Computed values

PdRu3 in P6_3/mmc by DFT (r2SCAN) → total magnetic moment per atom 0.00 μB per atom
K2NiS2 in Immm by r2SCAN+rVV10 → total magnetic moment per atom 0.00 μB per atom
Al3Ge3Hf2 in P-4m2 by DFT (r2SCAN) → total magnetic moment per atom 0.00 μB per atom
CuFeMn2P4Sr2 in Pccm by DFT (r2SCAN) → total magnetic moment per atom 0.00 μB per atom